Calculated properties

[HSE] rhombohedral LaAlO3 (R-3c), N_O–Sr_La (remark: shallow levels aren't counted): lowest stable charge state = -2 e